Simulation summary

compound, system, method, remark, "energy of the transition state less that on the clean surface, both relative to the gas [eV]"
N2O(ads) → N2(ads) + O(ads) on Ru(0001) with 1.3 nm⁻² of preadsorbed hexafluoroacetylacetonate, "1.59 nm² cell, hfac: hexafluoroacetylacetonate", r2SCAN+rVV10//rev-vdW-DF2, the same calculation in rev-vdW-DF2 missed its lab check on clean surfaces' barriers; the clean surface's cell may differ in width, 0.15